Relaxed structures from a DFT study of N on As's site at the As core of the 90° Shockley partial in BAs (F-43m)

They can include metastable forms and reference structures, such as a clean host or a free molecule. Learned potentials proposed many of the starting structures, and made any amorphous part.

The defect in the dipole's cell (As287B288N, charge -2), relaxed in r2SCAN:
576
Lattice="16.5858 -16.6472 0.0114 18.557 16.6472 -0.0169 0 0 13.5337" pbc="T T T"
As 17.328 -14.206 0.014
B 19.24 -13.494 0.018
As 19.154 -11.422 0.014
B 15.229 -10.748 0.011
B 21.07 -10.697 0.012
As 9.276 -8.706 0.007
As 15.199 -8.664 0.011
As 21.043 -8.643 0.012
B 17.158 -7.968 0.014
As 17.18 -5.891 0.017
As 22.991 -5.904 0.013
B 7.258 -5.176 0.005
B 13.261 -5.181 0.009
B 19.142 -5.199 0.018
B 24.933 -5.244 0.031
As 24.97 -3.198 0.043
As 13.341 -3.091 0.013
As 19.225 -3.126 0.025
B 3.217 -2.431 0.017
B 15.355 -2.416 0.017
B 21.188 -2.439 0.024
As 21.374 -0.368 0.031
As 15.572 -0.34 0.031
B 17.557 0.349 0.02
B 23.347 0.279 0.005
B 0.988 0.352 0.021
As 23.706 2.334 0.008
As 17.791 2.422 0.019
As 6.493 2.493 0.004
As 12.063 2.559 0.026
B 19.781 3.114 0.019
B 13.999 3.183 0.013
As 14.074 5.235 0.009
As 19.888 5.188 0.012
B 16.02 5.905 0.008
B 21.873 5.868 0.013
As 16.052 7.966 0.003
As 21.906 7.954 0.005
B 23.877 8.642 0.004
B 12.183 8.673 -0.002
B 17.994 8.659 0.001
As 12.168 10.725 0.002
As 17.977 10.731 -0.006
As 23.861 10.742 -0.002
B 19.915 11.43 -0.005
As 19.839 13.507 -0.008
B 26.895 -2.537 0.108
As 2.99 -0.339 0.058
B 6.744 0.396 0.074
As 27.124 -0.524 0.345
B 11.604 0.574 0.301
B 9.951 0.568 0.993
As 29.405 -0.548 1.541
As 9.327 2.547 1.526
B 10.28 -5.131 1.647
As 10.304 -3.01 1.589
B 7.363 5.976 1.644
As 14.393 -14.223 1.69
B 16.324 -13.507 1.701
As 16.232 -11.434 1.701
As 22.041 -11.392 1.693
B 12.247 -10.798 1.698
B 18.169 -10.732 1.704
As 12.232 -8.684 1.694
As 18.136 -8.66 1.704
As 23.932 -8.641 1.682
B 8.29 -7.981 1.7
B 14.207 -7.976 1.704
B 20.078 -7.96 1.705
B 25.875 -7.992 1.699
As 25.874 -5.965 1.708
As 8.291 -5.85 1.691
As 14.228 -5.88 1.708
As 20.095 -5.895 1.709
B 27.802 -5.302 1.743
B 16.211 -5.196 1.711
B 22.043 -5.214 1.707
As 4.247 -3.107 1.711
As 16.292 -3.115 1.719
As 22.109 -3.149 1.715
B 29.692 -2.569 1.68
B 24.057 -2.489 1.732
B 6.202 -2.367 1.725
B 12.386 -2.354 1.686
B 18.279 -2.427 1.717
As 18.458 -0.351 1.725
As 24.191 -0.407 1.723
B 20.437 0.337 1.714
B 33.202 0.338 1.651
B 14.695 0.366 1.736
As 14.898 2.444 1.709
As 20.729 2.405 1.713
As 3.641 2.456 1.702
B 28.849 2.954 1.685
B 16.862 3.125 1.711
B 22.767 3.073 1.713
B 5.518 3.199 1.686
B 11.177 3.314 1.686
As 28.818 5.094 1.684
As 16.964 5.197 1.702
As 22.852 5.156 1.705
As 11.202 5.32 1.692
B 24.862 5.795 1.7
B 13.138 5.95 1.693
B 18.927 5.889 1.703
As 24.881 7.928 1.69
As 13.153 7.99 1.693
As 18.966 7.964 1.695
B 15.089 8.662 1.691
B 20.926 8.657 1.695
As 15.07 10.716 1.684
As 20.912 10.741 1.689
B 16.992 11.422 1.682
B 22.867 11.449 1.69
As 16.917 13.49 1.67
B 18.829 14.199 1.678
As 18.601 16.289 1.675
As 27.791 -3.275 1.773
As 12.729 -0.281 1.772
B 3.966 0.376 1.761
As 26.719 2.269 1.759
As 6.035 -0.266 1.864
B 26.159 0.244 1.949
As 9.847 -0.236 3.029
B 8.349 3.284 3.249
B 9.405 -2.3 3.29
As 32.277 -0.383 3.33
B 30.251 0.291 3.283
As 8.33 5.307 3.315
As 17.328 -14.206 3.392
B 19.239 -13.491 3.4
As 13.278 -11.458 3.387
As 19.151 -11.425 3.395
B 15.233 -10.748 3.392
B 21.07 -10.717 3.392
As 9.278 -8.696 3.392
As 15.202 -8.665 3.394
As 21.038 -8.661 3.394
B 11.248 -7.962 3.382
B 17.16 -7.97 3.396
B 22.969 -7.975 3.382
As 17.181 -5.893 3.4
As 22.973 -5.937 3.395
As 11.256 -5.841 3.367
B 24.914 -5.311 3.397
B 13.251 -5.163 3.4
B 19.142 -5.202 3.401
B 7.31 -5.119 3.393
As 24.924 -3.293 3.409
As 30.64 -3.205 3.382
As 13.309 -3.065 3.412
As 19.223 -3.13 3.406
As 7.299 -2.978 3.388
B 3.199 -2.435 3.391
B 15.338 -2.408 3.415
B 21.186 -2.446 3.408
As 21.342 -0.37 3.407
As 2.968 -0.342 3.403
B 23.295 0.293 3.4
B 0.988 0.353 3.372
B 11.789 0.399 3.447
B 17.551 0.351 3.437
As 17.793 2.424 3.408
As 23.708 2.353 3.431
As 29.963 2.366 3.355
As 12.024 2.488 3.375
As 6.47 2.561 3.392
B 13.973 3.149 3.396
B 19.786 3.114 3.406
B 31.919 3.109 3.362
As 25.841 5.108 3.426
As 14.06 5.218 3.388
As 19.893 5.191 3.396
B 27.836 5.823 3.385
B 16.011 5.893 3.391
B 21.881 5.872 3.395
B 10.25 5.978 3.378
As 10.251 8.002 3.389
As 16.046 7.957 3.383
As 21.915 7.963 3.387
B 12.195 8.646 3.394
B 17.989 8.655 3.384
B 23.895 8.653 3.384
As 12.189 10.676 3.404
As 17.972 10.726 3.375
As 23.89 10.772 3.377
B 14.104 11.387 3.383
B 19.909 11.426 3.376
As 19.831 13.501 3.368
B 15.94 14.181 3.361
B 26.824 -2.598 3.49
As 15.547 -0.332 3.458
B 25.809 2.995 3.461
B 6.926 0.565 3.691
As 26.498 -0.602 3.8
B 8.57 0.561 4.401
As 9.188 2.528 4.928
As 10.292 -3.009 5.041
As 24.236 -0.562 4.984
As 29.488 -0.418 5.022
B 33.234 0.341 5.025
B 7.37 5.963 5.033
As 18.637 16.292 5.049
As 14.394 -14.224 5.074
B 16.326 -13.509 5.084
As 16.232 -11.435 5.086
As 22.038 -11.384 5.092
B 12.279 -10.758 5.08
B 18.169 -10.735 5.088
As 12.251 -8.662 5.075
As 18.134 -8.664 5.089
As 23.937 -8.644 5.07
B 8.29 -7.979 5.086
B 14.22 -7.963 5.084
B 20.074 -7.968 5.087
B 25.874 -7.977 5.091
As 8.291 -5.854 5.082
As 14.238 -5.875 5.086
As 20.089 -5.908 5.093
As 25.875 -5.948 5.1
B 27.814 -5.306 5.108
B 16.22 -5.194 5.092
B 22.032 -5.236 5.089
B 10.274 -5.131 5.065
As 27.803 -3.282 5.129
As 22.085 -3.188 5.099
As 4.226 -3.125 5.076
As 16.306 -3.116 5.097
B 24.025 -2.577 5.095
B 29.667 -2.511 5.063
B 6.16 -2.371 5.077
B 18.295 -2.425 5.101
B 12.337 -2.348 5.125
As 18.499 -0.351 5.118
B 20.486 0.341 5.115
B 3.845 0.371 5.11
As 26.988 2.328 5.145
As 14.881 2.445 5.099
As 20.734 2.411 5.103
As 3.637 2.462 5.082
B 16.856 3.122 5.095
B 22.757 3.084 5.106
B 28.954 3.072 5.079
B 5.521 3.218 5.088
B 11.126 3.185 5.063
As 11.174 5.246 5.067
As 16.961 5.197 5.086
As 22.85 5.168 5.094
As 28.877 5.159 5.073
B 24.852 5.832 5.103
B 13.119 5.909 5.082
B 18.927 5.886 5.085
As 24.875 7.946 5.085
As 13.146 7.96 5.085
As 18.964 7.962 5.077
B 15.086 8.641 5.074
B 20.924 8.653 5.077
As 15.076 10.695 5.066
As 20.907 10.735 5.069
B 16.996 11.416 5.065
B 22.859 11.438 5.067
As 16.93 13.489 5.053
B 18.842 14.199 5.06
As 5.799 -0.286 5.166
As 12.495 -0.256 5.249
B 14.575 0.374 5.159
B 27.537 0.293 5.288
As 8.676 -0.264 6.405
As 11.271 -5.861 6.75
As 30.655 -3.224 6.737
B 9.135 -2.329 6.664
As 32.366 -0.378 6.725
B 30.423 0.295 6.682
B 8.345 3.265 6.662
As 8.322 5.294 6.72
B 14.111 11.376 6.749
B 15.953 14.177 6.739
As 17.332 -14.206 6.78
B 19.243 -13.493 6.784
As 13.287 -11.449 6.775
As 19.155 -11.421 6.781
B 15.239 -10.74 6.78
B 21.072 -10.696 6.779
As 9.282 -8.693 6.779
As 15.205 -8.658 6.78
As 21.044 -8.642 6.78
B 11.255 -7.971 6.765
B 17.163 -7.964 6.782
B 22.981 -7.952 6.766
As 17.184 -5.887 6.786
As 22.994 -5.904 6.781
B 7.258 -5.175 6.772
B 13.264 -5.177 6.777
B 19.148 -5.198 6.787
B 24.94 -5.244 6.794
As 24.977 -3.195 6.813
As 7.191 -3.08 6.766
As 13.343 -3.088 6.781
As 19.232 -3.123 6.793
B 26.933 -2.587 6.835
B 3.219 -2.431 6.783
B 15.359 -2.414 6.787
B 21.206 -2.446 6.793
As 21.461 -0.378 6.778
As 2.995 -0.338 6.824
As 15.579 -0.338 6.804
B 17.569 0.349 6.797
B 23.532 0.291 6.79
B 0.997 0.353 6.787
B 6.742 0.396 6.84
As 17.794 2.422 6.789
As 23.765 2.354 6.772
As 29.999 2.363 6.765
As 6.491 2.493 6.771
As 12.061 2.559 6.795
B 25.844 2.95 6.815
B 19.785 3.112 6.791
B 31.939 3.12 6.763
B 13.997 3.184 6.782
As 25.857 5.094 6.789
As 14.074 5.235 6.779
As 19.889 5.189 6.781
B 27.842 5.827 6.767
B 16.019 5.905 6.775
B 21.873 5.869 6.782
B 10.248 5.962 6.757
As 10.25 7.996 6.767
As 16.053 7.965 6.77
As 21.906 7.956 6.773
B 23.876 8.649 6.772
B 12.191 8.652 6.78
B 17.995 8.66 6.767
As 12.184 10.693 6.791
As 17.979 10.73 6.76
As 23.86 10.746 6.764
B 19.917 11.43 6.761
As 19.842 13.507 6.757
As 27.223 -0.595 7.126
B 11.602 0.574 7.069
B 9.949 0.568 7.761
As 29.514 -0.559 8.28
As 9.325 2.547 8.295
B 10.281 -5.128 8.415
As 10.304 -3.008 8.357
B 29.728 -2.58 8.431
B 33.244 0.341 8.429
B 7.365 5.984 8.414
B 16.997 11.418 8.45
As 16.926 13.485 8.438
B 18.836 14.198 8.446
As 18.625 16.29 8.449
As 14.415 -14.221 8.462
B 16.338 -13.502 8.47
As 16.239 -11.43 8.47
As 22.044 -11.386 8.462
B 12.255 -10.793 8.467
B 18.175 -10.727 8.472
As 12.237 -8.68 8.462
As 18.142 -8.655 8.473
As 23.937 -8.628 8.453
B 8.291 -7.973 8.47
B 14.211 -7.972 8.472
B 20.084 -7.952 8.473
B 25.877 -7.971 8.471
As 14.232 -5.876 8.476
As 20.105 -5.889 8.479
As 25.88 -5.934 8.487
As 8.291 -5.845 8.459
B 27.809 -5.284 8.513
B 16.216 -5.193 8.479
B 22.054 -5.201 8.476
As 27.815 -3.249 8.547
As 4.246 -3.106 8.479
As 16.301 -3.112 8.486
As 22.127 -3.14 8.488
B 24.072 -2.475 8.502
B 6.201 -2.366 8.492
B 12.387 -2.353 8.453
B 18.294 -2.425 8.487
As 18.504 -0.353 8.486
As 12.728 -0.281 8.539
B 20.522 0.334 8.487
B 3.967 0.377 8.53
B 14.694 0.367 8.502
As 14.898 2.444 8.476
As 20.752 2.405 8.476
As 3.643 2.458 8.47
B 28.876 2.958 8.465
B 16.862 3.126 8.478
B 22.786 3.065 8.481
B 5.519 3.202 8.454
B 11.175 3.314 8.455
As 28.83 5.099 8.455
As 16.964 5.198 8.469
As 22.859 5.157 8.469
As 11.202 5.319 8.463
B 24.86 5.826 8.474
B 13.14 5.946 8.468
B 18.927 5.889 8.469
As 24.877 7.945 8.46
As 13.157 7.985 8.471
As 18.966 7.965 8.462
B 15.091 8.659 8.46
B 20.925 8.659 8.462
As 15.076 10.711 8.452
As 20.911 10.743 8.457
B 22.866 11.452 8.457
As 24.321 -0.424 8.556
As 6.035 -0.265 8.632
As 26.769 2.218 8.563
B 26.343 0.06 8.871
As 9.846 -0.236 9.796
B 30.283 0.282 10.041
B 8.349 3.288 10.017
B 11.247 -7.963 10.149
As 11.257 -5.841 10.134
As 30.65 -3.215 10.149
B 9.405 -2.299 10.057
N 26.925 -0.656 10.108
As 32.298 -0.388 10.089
B 0.996 0.355 10.15
As 29.986 2.355 10.122
As 12.024 2.487 10.142
B 31.933 3.107 10.13
As 8.331 5.311 10.082
B 27.832 5.822 10.149
B 10.25 5.985 10.146
As 17.973 10.726 10.145
As 23.888 10.777 10.146
B 14.108 11.385 10.147
B 19.91 11.426 10.145
As 19.831 13.501 10.139
B 15.948 14.177 10.127
As 17.335 -14.203 10.164
B 19.245 -13.486 10.17
As 13.281 -11.461 10.155
As 19.157 -11.416 10.164
B 15.235 -10.747 10.16
B 21.079 -10.703 10.16
As 9.279 -8.697 10.159
As 15.204 -8.664 10.162
As 21.052 -8.64 10.162
B 17.163 -7.967 10.164
B 22.988 -7.937 10.151
As 17.187 -5.889 10.167
As 23.006 -5.881 10.167
B 13.251 -5.163 10.167
B 19.15 -5.194 10.17
B 24.956 -5.202 10.172
B 7.309 -5.116 10.161
As 13.31 -3.065 10.178
As 19.241 -3.121 10.176
As 24.999 -3.134 10.195
As 7.298 -2.977 10.156
B 3.199 -2.434 10.161
B 15.341 -2.407 10.18
B 21.21 -2.433 10.183
B 26.893 -2.232 10.177
As 21.427 -0.364 10.196
As 2.972 -0.34 10.176
As 15.554 -0.333 10.215
B 11.788 0.399 10.213
B 17.565 0.351 10.191
As 17.798 2.423 10.169
As 23.729 2.353 10.197
As 6.47 2.563 10.16
B 25.803 3.011 10.199
B 13.974 3.148 10.163
B 19.791 3.112 10.166
As 25.839 5.115 10.176
As 14.061 5.215 10.158
As 19.894 5.19 10.159
B 16.012 5.893 10.158
B 21.88 5.871 10.158
As 10.251 8.012 10.157
As 16.047 7.957 10.152
As 21.915 7.964 10.152
B 12.192 8.662 10.166
B 17.99 8.654 10.152
B 23.892 8.662 10.152
As 12.184 10.7 10.178
B 23.42 0.284 10.251
B 6.926 0.567 10.459
B 27.444 0.107 11.216
B 8.57 0.562 11.168
As 29.418 -0.46 11.725
As 9.188 2.529 11.694
As 14.392 -14.226 11.844
B 12.261 -10.781 11.844
As 12.242 -8.676 11.84
As 23.941 -8.63 11.835
As 8.29 -5.855 11.848
B 10.273 -5.132 11.831
As 4.226 -3.125 11.846
As 10.291 -3.009 11.807
B 29.676 -2.517 11.822
B 6.16 -2.37 11.845
B 33.219 0.338 11.8
As 26.934 2.187 11.772
B 28.91 3.007 11.818
B 11.127 3.186 11.828
As 28.852 5.119 11.832
As 11.175 5.247 11.831
B 13.119 5.913 11.848
B 7.373 5.972 11.798
As 24.873 7.945 11.848
As 13.143 7.966 11.85
As 18.965 7.961 11.844
B 15.085 8.644 11.842
B 20.924 8.652 11.844
As 15.073 10.699 11.836
As 20.907 10.734 11.837
B 16.994 11.417 11.834
B 22.859 11.438 11.836
As 16.924 13.489 11.826
B 18.838 14.199 11.831
As 18.628 16.291 11.821
B 16.324 -13.51 11.854
As 16.232 -11.436 11.854
As 22.041 -11.378 11.859
B 18.17 -10.732 11.856
As 18.137 -8.66 11.856
B 8.287 -7.981 11.851
B 14.213 -7.972 11.851
B 20.078 -7.958 11.854
B 25.875 -7.954 11.853
As 14.235 -5.88 11.852
As 20.1 -5.895 11.86
As 25.875 -5.915 11.863
B 16.217 -5.196 11.857
B 22.043 -5.206 11.861
B 27.788 -5.218 11.852
As 22.123 -3.152 11.875
As 16.306 -3.117 11.862
As 27.767 -3.15 11.868
B 24.053 -2.472 11.892
B 18.294 -2.425 11.863
B 12.337 -2.349 11.891
As 24.39 -0.454 11.945
As 18.497 -0.351 11.871
As 5.8 -0.285 11.936
B 20.475 0.34 11.868
B 3.847 0.373 11.882
B 14.577 0.373 11.919
As 14.883 2.442 11.863
As 20.73 2.41 11.863
As 3.639 2.464 11.851
B 16.857 3.121 11.857
B 22.749 3.086 11.864
B 5.522 3.222 11.856
As 16.962 5.196 11.851
As 22.846 5.166 11.856
B 24.847 5.832 11.855
B 18.927 5.885 11.85
As 12.496 -0.258 12.012
As 8.677 -0.264 13.172
B 9.136 -2.33 13.43
B 30.316 0.276 13.437
B 8.347 3.266 13.427
As 13.273 -11.462 13.539
B 11.249 -7.98 13.53
B 22.978 -7.951 13.532
As 11.268 -5.867 13.515
As 30.636 -3.215 13.513
As 7.192 -3.082 13.532
As 32.298 -0.379 13.477
As 29.955 2.343 13.518
B 25.802 2.897 13.521
B 31.909 3.106 13.523
As 25.848 5.061 13.518
As 8.323 5.295 13.484
B 27.829 5.807 13.523
B 10.249 5.963 13.518
As 10.249 7.998 13.524
B 14.102 11.387 13.517
B 15.934 14.181 13.509
